Simulation summary

r²SCAN on r²SCAN+rVV10 geometries predicts that a surface Ti atom (bonded to 5 O, and to N of the adsorbate; 0.3 Å below the adsorbate-free surface's top heavy atom) beside the adsorbed product of the step Ta(NMe2)5 → Ta(NMe2)4* + NMe2* on bare anatase-phase TiO2 (101) substrate (adsorbed at an areal density of 0.86/nm²) (remark: the product may have lower forms) has an atoms-in-molecules (AIM) charge on Ti in the ground state of 2.25 e.